Calculated properties

Q: What does transition-state theory on optB88-vdW//r²SCAN+rVV10 give for the reaction [C4H9S]* + LaCp3 → C5H5* + [C4H9S]La(C5H5)2 (LaCp3 = tris(cyclopentadienyl)lanthanum) at a full inhibitor layer of butanethiol (bound by BuSH → C4H9S* + ½ H2; 6.1 per nm²) on bare tungsten(110) (1.48 nm² surface unit cell, gas-phase pressure of 10 Pa) (remark: not checked against measurements; an inhibitor lifts off the surface, over an unknown barrier; from a constrained structure, not a true saddle; with estimated vibrations)?
A: The log10 of the rate constant of the reaction from the adsorbed state in s⁻¹ (250 °C) is -64.9.